formula  symmetry  system  method  remark  result
Ag2W5  No. 12  (110) surface plane, 8.7 Å thick film  hybrid DFT (HSE06)  -  DOS near E_F (about ±0.2 eV) 0.549 states/eV per atom
AsGa3P2  No. 156  Cd_Ga (site 4 of 6), 1 in every 18 substituted  DFT-PBEsol  -  energy of substitution 1.14 eV
Ge2Ni3SiTi3  No. 189  (10-10) surface plane, 16.0 Å thick film  DFT (r2SCAN)  -  WF 3.71 eV
Ag2Al2Se3Te  No. 5  Co_Al, 25% Co-doped  PBEsol+SOC  doubtful: the moment doesn't fit the electron count, so bands are partly filled on this k-mesh  net spin magnetisation per cell 2.447 Bohr magnetons; maximum spin magnetic moment on a single atom 1.900 Bohr magnetons; maximum on-site orbital magnetic moment (absolute value) 0.179 Bohr magnetons